Simulation summary

When near-interfacial V_O defect with one N atom added, a-SiO₂ on a-InGaZnO₄, model #2 (3.2 Å into the amorphous InGaZnO4 from interface 1) is calculated with HSE06 (remark: one site in one model; a nearby site is lower; a lower state of another sort isn't counted; a lower structure may be missing; not checked against measurements), the binding energy Eb referenced to an isolated N atom, positive for a bound state, for the Fermi level at the valence band maximum of amorphous InGaZnO₄ is 1.19 eV and the dissociation energy for release of a free N atom, EF at midgap of a-InGaZnO₄ is 2.65 eV.
When an O vacancy with added N near the interface of amorphous Al2O3 on amorphous InGaZn4O7 (0.4 Å into the amorphous Al2O3 from interface 2) is calculated with r2SCAN (remark: one site in one model; not checked against measurements), the nitrogen binding energy (positive when bound, relative to the free atom) for a charge-conserving reaction at q = +1 is 4.40 eV and the nitrogen binding energy (positive when bound, relative to the free atom) for a charge-conserving reaction at q = 0 is 5.37 eV.